DFT results

Calculations on the (0 1 0) facet of orthorhombic Hg4CdSe4S (Imm2) with r²SCAN yield a surface energy σ of 0.19 J m⁻².
Calculations on the (2 1 1) facet of A15 Nb3Au with r²SCAN+rVV10 yield a surface energy σ of 2.55 J m⁻².
With r²SCAN, we obtain for the (1 1 0) facet of orthorhombic Cs12Ir3VF28 (cesium iridium vanadium fluoride) (Immm) a surface energy σ of 0.15 J m⁻².
Calculations on the (1 0 3) facet of tetragonal Ta2Ge (tantalum germanide) (I4/mmm) with r²SCAN yield a surface energy σ of 1.88 J m⁻².